When tetragonal Sb2CrO2Te3 (I4/mmm, no. 139) (using the Sb2CrO2Se3 cell parameters) is calculated with DFT (PBEsol), the density of states within about 0.2 eV of the Fermi level is 0.462 states/eV per atom, the spin polarisation near the Fermi level is 35.80 % and the largest spin moment on one atom is 2.622 μB.